Simulation summary

Task: estimate the HSE result for Ga2InSb3(010) surface (C222_1, #20) (slab thickness = 9.4 Å) (remark: doubtful: the cells may differ in a second way, such as a distortion that only some of them made, so their differences needn't come from the stated change).
Answer: density of states within about 0.2 eV of the Fermi level 0.262 states/eV per atom

Q: What does r²SCAN give for the (110) surface of Mg3PtAu2 (P4/mmm) (9.0 Å film) (remark: doubtful)?
A: The density of states within about 0.2 eV of the Fermi level is 0.389 states/eV per atom.

Q: What does r²SCAN give for a (001)-cut slab of In2Ni2Sr (approximately 10 Å thick, indexed in the unit cell of the ordered structure)?
A: The density of states within about 0.2 eV of the Fermi level is 0.692 states/eV per atom.

Q: What does GGA-PBEsol give for Sn2IrEu(010) surface (Cmcm, #63) (slab thickness = 5.5 Å) (remark: doubtful)?
A: The density of states within about 0.2 eV of the Fermi level is 1.460 states/eV per atom.

Q: What does r²SCAN give for Ag4PdCa5(101) surface (P4/mmm, #123) (slab thickness = 3.5 Å)?
A: The density of states within about 0.2 eV of the Fermi level is 0.723 states/eV per atom.

Q: What does HSE give for Rh2MgSi(001) surface (Cmcm, #63) (slab thickness = 10.5 Å)?
A: The density of states within about 0.2 eV of the Fermi level is 0.324 states/eV per atom.

Task: estimate the optB86b-vdW result for CoRuMgGe (F-43m, #216).
Answer: density of states within about 0.2 eV of the Fermi level 0.557 states/eV per atom and mean Fermi velocity 4.411 10⁵ m/s

Task: estimate the TASK result for Zr4ScN5 (I4/m, #87).
Answer: density of states within about 0.2 eV of the Fermi level 0.256 states/eV per atom